According to rev-vdW-DF2, Si2H6 on I/Mo(321) at an I precoverage of 5.4 atoms/nm² (supercell area of 1.11 nm²) (remark: this method missed its lab check on clean surfaces; the layer rearranges into a higher form than its reference, and a lower one may exist; an adsorbed state may be short-lived; it may split as it lands) has an adsorption energy (negative if bound) of -1.08 eV and a change in adsorption energy from the clean surface (positive if weaker) of 1.68 eV.